Simulation summary

Q: What does DFT-LDA give for Na₄IF₃ in Pm3̄m, No. 221 (remark: doubtful: the cell and its end members may not have kept one structure)?
A: The excess enthalpy over a mechanical mixture of Fm3̄m NaI and Fm3̄m NaF is 388.8 meV atom⁻¹.